Calculated properties

## Hf3Zr3IrSb2 (P31m), neutral Zr-on-Hf antisite, 27-atom cell
PBEsol results
N(E) within ~0.4 eV of EF: 0.743 states/eV per atom

## D019 InTi3 (P63/mmc, no. 194), Si_In, 1 in 6
LDA results
N(E) within ~0.4 eV of EF: 1.232 states/eV per atom

## La9In3N2 (lanthanum indium nitride) (P-3m1, no. 164)
r2SCAN results
N(E) within ~0.4 eV of EF: 0.812 states/eV per atom

## Ti2ZnN (titanium zinc nitride) (P63/mmc, no. 194), Hg_Zn, 25% Hg
PBEsol results
N(E) within ~0.4 eV of EF: 0.537 states/eV per atom

## Ca2Pt3PdSi4 (calcium platinum palladium silicide) (C222, no. 21), Pt_i (q = 0), 30-atom cell
r2SCAN results
N(E) within ~0.4 eV of EF: 0.386 states/eV per atom

## Sc-Ga-Sn compound Sc2GaSn3 (I41/amd, no. 141)
PBEsol results
N(E) within ~0.4 eV of EF: 0.484 states/eV per atom

## La5Zn3 (P4/mmm)
PBEsol results
N(E) within ~0.4 eV of EF: 1.044 states/eV per atom

## LaPd (Pnma), Zr substituting for La, 6.25% Zr
r2SCAN results
N(E) within ~0.4 eV of EF: 0.719 states/eV per atom

## Ca3TaNb3N8 (calcium tantalum niobium nitride) (R-3m, no. 166), P_N (3-fold site), 12.5% P
MN15-L results
N(E) within ~0.4 eV of EF: 0.257 states/eV per atom

## BaPd6Ge4 (P-6m2), Sn substituting for Ge (9-fold site), 1 in 12
HSE06 results
N(E) within ~0.4 eV of EF: 0.345 states/eV per atom

## MgLa2Si2 (magnesium lanthanum silicide) (P4/mbm, no. 127), Ba_La, 1 in 12
WC results
N(E) within ~0.4 eV of EF: 0.496 states/eV per atom

## Ta4Zr4Se15S (P3m1, no. 156)
optB88-vdW results
N(E) within ~0.4 eV of EF: 0.390 states/eV per atom